crystal  symmetry  system  method  result
cubic ordered Hf0.5Zr0.5W2  #216  +4.5% isotropic strain within the (001) plane  WC  density of states N(E) averaged over approximately EF ± 0.2 eV 0.489 states/eV per atom
hexagonal Pd3Ni3GeSi2  #174  (0001) biaxial strain, ε∥ = +2.4%, ε⊥ = 0  WC  density of states N(E) averaged over approximately EF ± 0.2 eV 0.257 states/eV per atom
γ-TiFeH2  #65  -2.4% isotropic strain within the (001) plane  MS2  density of states N(E) averaged over approximately EF ± 0.2 eV 0.531 states/eV per atom; degree of spin polarisation around EF 15.72 %; maximum spin magnetic moment on a single atom 1.412 μ_B
half-Heusler MgCuBi  #216  +0.75% isotropic strain within the (110) plane  PW91  density of states N(E) averaged over approximately EF ± 0.2 eV 0.195 states/eV per atom; ⟨vF⟩ 7.592 10⁵ m/s
antiperovskite Fe3RhN  -  (001) biaxial strain, ε∥ = +1%, ε⊥ = 0  LDA  density of states N(E) averaged over approximately EF ± 0.2 eV 1.108 states/eV per atom; degree of spin polarisation around EF -24.27 %; maximum spin magnetic moment on a single atom 2.450 μ_B
SnGe  P63/mmc  -  PBE+D3(BJ)  density of states N(E) averaged over approximately EF ± 0.2 eV 0.529 states/eV per atom
PbGeCSe  P3m1  -  LDA  density of states N(E) averaged over approximately EF ± 0.2 eV 0.346 states/eV per atom; ⟨vF⟩ 8.164 10⁵ m/s
Sr2ZrTaO6  P4/mmm  on the lattice of Sr2ZrVO6  PBEsol  density of states N(E) averaged over approximately EF ± 0.2 eV 0.159 states/eV per atom